the gas-phase dissociative ionization e⁻ + In(EtCp)Me2 → In(EtCp)Me + CH3⁺ + 2 e⁻
functional: B2GP-PLYP-D3(BJ)//ωB97X-D3(BJ)
remark: not checked against measurements
thermochemical onset at 0 K: 12.22 eV

the gas-phase dissociative electron attachment e⁻ + MoOCl(OiPr) → MoCl(OiPr) + O⁻
functional: PBE0-D3(BJ)//ωB97X-D3(BJ)
remark: not checked against measurements
thermochemical onset at 0 K: 5.16 eV

the gas-phase dissociative ionization e⁻ + B2(OH)4 → HOBB(OH)2 + OH⁺ + 2 e⁻, parent molecule: tetrahydroxydiboron
functional: ωB97M-V//ωB97X-D3(BJ)
remark: not checked against measurements
thermochemical onset at 0 K: 19.31 eV

gas-phase ion-pair formation e⁻ + AsH(iPr) → AsH⁻ + iPr⁺ + e⁻
functional: B2GP-PLYP-D3(BJ)//ωB97X-D3(BJ)
remark: not checked against measurements
thermochemical onset at 0 K: 8.63 eV

appearance of Cl⁺ from gaseous VCl2 under electron impact (co-products: VCl + 2 e⁻)
functional: CCSD(T)//ωB97X-D3(BJ)
remark: not checked against measurements
thermochemical onset at 0 K: 17.89 eV

gas-phase DEA channel W(NH3) + e⁻ → W⁻ + NH3
functional: CCSD(T)//ωB97X-D3(BJ)
remark: not checked against measurements
thermochemical onset at 0 K: -0.04 eV

the gas-phase dissociative electron attachment e⁻ + ZrEtCl3 → ZrCl3⁻ + C2H5
functional: PBE0-D3(BJ)//ωB97X-D3(BJ)
remark: not checked against measurements; a ground state's spin is unsure
thermochemical onset at 0 K: 1.46 eV

gas-phase ion-pair formation e⁻ + Zn(allyl)Me → ZnMe⁺ + allyl⁻ + e⁻
functional: ωB97M-V//ωB97X-D3(BJ)
remark: not checked against measurements
thermochemical onset at 0 K: 9.22 eV

gas-phase DEA pathway from W(NH2)3 to the fragment anion NH2⁻ and its neutral counterpart W(NH2)2
functional: CCSD(T)//ωB97X-D3(BJ)
remark: not checked against measurements; a ground state's spin is unsure
thermochemical onset at 0 K: 3.36 eV

gas-phase dissociative electron attachment e⁻ + PtMe3(OH) → PtMe2(OH)⁻ + CH3
functional: PBE0-D3(BJ)//ωB97X-D3(BJ)
remark: not checked against measurements
thermochemical onset at 0 K: -0.07 eV

gas-phase dissociative ionization e⁻ + InMe2(nBu) → InMe2⁺ + nBu + 2 e⁻
functional: ωB97M-V//ωB97X-D3(BJ)
remark: not checked against measurements
thermochemical onset at 0 K: 8.39 eV

gas-phase dissociative ionization e⁻ + GaMe(OMe)2 → GaMe(OMe) + OCH3⁺ (rearranged) + 2 e⁻
functional: ωB97M-V//ωB97X-D3(BJ)
remark: not checked against measurements
thermochemical onset at 0 K: 10.98 eV

gas-phase dissociative ionization e⁻ + HfF4(NHMe2) → HfF3(NHMe2) + F⁺ + 2 e⁻
functional: ωB97M-V//ωB97X-D3(BJ)
remark: not checked against measurements
thermochemical onset at 0 K: 24.49 eV

gas-phase dissociative electron attachment e⁻ + SiH2F(NsBu2) → SiH2(NsBu2)⁻ + F
functional: PBE0-D3(BJ)//ωB97X-D3(BJ)
remark: not checked against measurements
thermochemical onset at 0 K: 5.32 eV

dissociative ionization of gaseous CF3SO3H by electron impact to give SO2(OH) + CF3⁺ + 2 e⁻, parent molecule: trifluoromethanesulfonic acid
functional: PBE0-D3(BJ)//ωB97X-D3(BJ)
remark: not checked against measurements
thermochemical onset at 0 K: 11.80 eV

gas-phase electron-impact dissociative ionization e + GeCl2(NH2)2 → GeCl(NH2)2⁺ + Cl + 2e
functional: B2GP-PLYP-D3(BJ)//ωB97X-D3(BJ)
remark: not checked against measurements
thermochemical onset at 0 K: 10.88 eV